Simulation summary

According to HSE06+SOC, electrons in La2Ti2O7 in P21 has a thermoelectric power (TEP) at 600 K with doping of 1e+18 per cubic centimetre of -660 uV/K, a thermoelectric power (TEP) at 600 K with doping of 1e+19 per cubic centimetre of -462 uV/K, a thermoelectric power (TEP) at 600 K with doping of 1e+20 per cubic centimetre of -267 uV/K and a thermoelectric power (TEP) at 600 K with doping of 1e+21 per cubic centimetre of -106 uV/K. According to r2SCAN, NiGaCr4S8 in F-43m, #216 (T/K = 300) has a frequency at 50% cumulative lattice thermal conductivity for 100 nm grains of 88 cm⁻¹ and a frequency at 90% cumulative lattice thermal conductivity for 100 nm grains of 183 cm⁻¹.